* Mn2Pd3Ag15 in R-3m: r2SCAN meta-GGA calculated density 10.17 g cm⁻³, energy above the lowest-energy combination of other phases 44 meV/atom, cohesive energy (E_coh) 3.17 eV per atom, DOS at the Fermi level 0.32 per eV per atom
* ClF₆O₂Ru in P2/c, No. 13: r2SCAN+rVV10 calculated density 3.45 g cm⁻³, energy above the lowest-energy combination of other phases -37 meV/atom, cohesive energy (E_coh) 3.24 eV per atom